Computed values

- CoSi$_{2}$ (cobalt disilicide) (space group Fm$\bar{3}$m), Au diffusion via vacancies, on Si's site, paired with a vacancy of Si, rich limits set by the pure elements or spontaneous vacancies, ignoring other compounds: PBEsol on r2SCAN geometries (remark: the same calculation in r2SCAN missed its lab check; diffusion in real samples may be far faster) diffusion activation energy at the equilibrium vacancy concentration under Co-rich conditions 2.21 eV, diffusion activation energy at the equilibrium vacancy concentration under Si-rich conditions 3.07 eV
- MoSi$_{2}$ (moly disilicide) (space group I4/mmm), Ti diffusion via vacancies, on Mo's site, paired with a vacancy of Mo, rich limits set by the pure elements or spontaneous vacancies, ignoring other compounds: DFT-r2SCAN (remark: this method missed its lab check; may not be converged with the cell's size; a structure wasn't relaxed in its final electronic state; an upper bound; diffusion in real samples may be far faster) diffusion activation energy at the equilibrium vacancy concentration under Mo-rich conditions 10.14 eV, diffusion activation energy at the equilibrium vacancy concentration under Si-rich conditions 8.73 eV